| Compound | Symmetry | Theory | Result |
|---|---|---|---|
| rhombohedral Li3Y3MnS8 | R-3m | DFT (r2SCAN) | electron effective mass in the ab plane 0.86 m_0; effective electron mass in the c direction 1.1 m_0 |
| tetragonal Sr2AuGa7 | P4mm | DFT (r2SCAN) | ħω_p 4.74 eV; root-mean-square Fermi velocity 7.65 ×10⁵ m/s; λ × ρ0 17.9 ×10⁻¹⁶ Ω m²; minimum plasma energy ħω_p 3.39 eV; maximum plasma frequency 5.29 eV; best-axis ρλ 14.6 ×10⁻¹⁶ Ω m² |
| CaPd6Sn4 | P-6m2 | DFT (r2SCAN) | nearest-neighbour Pd–Sn distance 2.62 Å; nearest-neighbour Ca–Sn distance 3.27 Å |
| cubic Fe7Zn | Fm-3m | DFT (r2SCAN) | electric field gradient Vzz at Zn 0.00 ×10²¹ V/m² |